- W(110) (clean surface), Mo(CO)6 adsorbed on a full inhibitor layer of 1,2,4-triazole (bound by triazole → C2H3N3*; 2.7 per nm²), less one molecule per cell,, supercell area 1.48 nm², p_gas = 10 Pa: transition-state theory on optB88-vdW//r²SCAN+rVV10 (remark: not checked against measurements; with estimated vibrations) base-10 logarithm of the equilibrium fractional coverage of the intact adsorbate at 250 °C, without reactions 0.0
- amorphous SiO2 with 4.1×10¹⁴ OH/cm², tricarbonyl(trimethylenemethane)ruthenium adsorbed on a full inhibitor layer of benzotriazole (bound by benzotriazole + OH* → C6H4N3* + H2O; 2.1 per nm²), supercell area 1.45 nm², p_gas = 10 Pa: transition-state theory on ωB97M-V//r²SCAN+rVV10 (remark: not checked against measurements; one patch of a glass that a learned potential made; the slab has a lower form; with estimated vibrations) base-10 logarithm of the equilibrium fractional coverage of the intact adsorbate at 250 °C, without reactions -6.1
- amorphous Al2O3 with 7.2×10¹⁴ OH/cm², bis(ethylbenzene)molybdenum adsorbed on a full inhibitor layer of bis(dimethylamino)dimethylsilane (bound by SiMe2(NMe2)2 + H* → SiC4H12N* + C2H7N; 1.8 per nm²), less one molecule per cell,, supercell area 1.11 nm², p_gas = 10 Pa: transition-state theory on rev-vdW-DF2//r²SCAN+rVV10 (remark: not checked against measurements; crowded by its periodic images; one patch of a glass that a learned potential made; the slab has a lower form; with estimated vibrations) base-10 logarithm of the equilibrium fractional coverage of the intact adsorbate at 250 °C, without reactions -4.3
- β-Si3N4(0001) with surface group densities of 6.0 nm⁻² (OH) and 6.0 nm⁻² (NH), bis(2,4-dimethylpentadienyl)ruthenium adsorbed, supercell area 1.50 nm², p_gas = 10 Pa: transition-state theory on r²SCAN+rVV10 (remark: not checked against measurements; the slab has a lower form) base-10 logarithm of the equilibrium fractional coverage of the intact adsorbate at 250 °C, without reactions -6.1
- Ru(0001) (clean surface), tricarbonyl(1,3-cyclohexadiene)ruthenium adsorbed on a full inhibitor layer of trimethoxy(propyl)silane (bound by Si(nPr)(OMe)3 → SiC6H15O3* + ½ H2; 1.9 per nm²), supercell area 1.57 nm², p_gas = 10 Pa: transition-state theory on rev-vdW-DF2//r²SCAN+rVV10 (remark: not checked against measurements; it binds more strongly between the inhibitors; with estimated vibrations) base-10 logarithm of the equilibrium fractional coverage of the intact adsorbate at 250 °C, without reactions -9.4
- amorphous HfO2 with 6.7×10¹⁴ OH/cm², hexanethiol adsorbed, supercell area 1.19 nm², p_gas = 10 Pa: transition-state theory on rev-vdW-DF2//r²SCAN+rVV10 (remark: not checked against measurements; one patch of a glass that a learned potential made) base-10 logarithm of the equilibrium fractional coverage of the intact adsorbate at 250 °C, without reactions -4.5
- Cu(100) (clean surface), MoF6 adsorbed, supercell area 1.01 nm², p_gas = 10 Pa: transition-state theory on optB88-vdW//r²SCAN+rVV10 (remark: not checked against measurements) base-10 logarithm of the equilibrium fractional coverage of the intact adsorbate at 250 °C, without reactions 0.0
- bare TiN(100) slab, bis(ethylcyclopentadienyl)ruthenium adsorbed on a full inhibitor layer of trichloro(propyl)silane (bound by Si(nPr)Cl3 → SiC3H7Cl2* + Cl*; 1.7 per nm²), supercell area 1.78 nm², p_gas = 10 Pa: transition-state theory on optB88-vdW//r²SCAN+rVV10 (remark: not checked against measurements; with estimated vibrations) base-10 logarithm of the equilibrium fractional coverage of the intact adsorbate at 250 °C, without reactions -4.5
- Mo(110) (clean surface), MoOCl4 adsorbed on a full inhibitor layer of butylphosphonic acid (bound by BuPO3H2 → PC4H10O3* + ½ H2; 5.9 per nm²), less one molecule per cell,, supercell area 1.54 nm², p_gas = 10 Pa: transition-state theory on r²SCAN+rVV10 (remark: not checked against measurements; each molecule is taken to wait as the bound ion; the adsorbed precursor is ionized, so this holds only at about one per cell; the reference layer relaxed to a lower form; with estimated vibrations) base-10 logarithm of the equilibrium fractional coverage of the intact adsorbate at 400 °C, without reactions 0.0